Cu2ZnSnSe4(100) with a WC(10-10) overlayer by r2SCAN+rVV10 with HSE06 band edges (remark: this method failed a lab check: a barrier's change between two metals on one substrate) → n-type barrier height 0.150 eV, p-type barrier height 0.613 eV
1L-InOCl/1L-In2Se3-tet by r2SCAN+rVV10 with HSE06 band edges → CBO (InOCl relative to In2Se3-tet) -0.472 eV